DFT results

Q: What does RPBE//r²SCAN+rVV10 give for the reaction Hf(Me2amd)* + 3 F* → Hf vacancy + HfF3(Me2amd)(g) (Me2amd = N,N'-dimethylacetamidinate) at a top Hf atom (originally bonded to 5 F and 1 O) on F-covered amorphous HfO2 (6.7 F atoms/nm²) (1.19 nm² cell) (remark: not checked against measurements; one patch of a glass that a learned potential made; the surface is metastable, as it has a lower form)?
A: The energy to desorb the etch product is 1.15 eV.